Computed values

r²SCAN+rVV10 gives an unsupported (111) nanosheet comprising 5 cationic layers of orthorhombic Pbcn-ZrO2 (top and bottom surfaces each with 2 O swapped for as many NH per 48 Å², Miller indices of the 5.0 × 5.6 × 5.2 Å cell) (remark: not checked against measurements; the Pbcn crystal isn't quite a minimum; it may have no barrier to the lower form; only metastable) a d_1,2 (cation layers numbered from the surface, mean of both surfaces) of 2.917 Å and a d_2,3 (cation layers numbered from the surface, mean of both surfaces) of 3.064 Å.
r²SCAN+rVV10 predicts that an unsupported 8-cation-layer HfO2 (112) slab cleaved from the tetragonal P42/nmc phase (top and bottom surfaces each with 2 H2O added per 36 Å², Miller indices of the 3.6 × 3.6 × 5.2 Å cell) (remark: not checked against measurements; it may have no barrier to the lower form; only metastable) has a d_1,2 (cation layers numbered from the surface, mean of both surfaces) of 1.667 Å, a d_2,3 (cation layers numbered from the surface, mean of both surfaces) of 1.865 Å, a d_3,4 (cation layers numbered from the surface, mean of both surfaces) of 1.799 Å and a d_4,5 (cation layers numbered from the surface, mean of both surfaces) of 1.805 Å.